Calculated properties

Formula; Space group; Theory; Atomic volume [Å³/atom]
AgCuS6; C2/m; r2SCAN+D4; 21.1
Ga4NP3; P3m1; PET-OMat-S (machine-learned potential); 18.6
SrPd2As3P; Imm2; r²SCAN; 22.2
VReCoPt; P2/m; r²SCAN; 13.1
AgZn4; C2/m; r²SCAN; 14.7
YS2; P-1; r2SCAN+D3(BJ)-ATM; 22.7
Pb3Sn2S4Se; I4mm; PET-OMAD-S (machine-learned potential); 25.4
BaAuO2; R-3m; r²SCAN; 23.2
TiPdAu2; Pmmn; GGA-PBEsol; 15.9
Ag2Zn2TeO6; C2/m; r²SCAN; 13.9
HfZrAg2; Cmm2; HSE; 19.8
Mg2Hg3S4Se; I-4m2; GGA-PBEsol; 25.0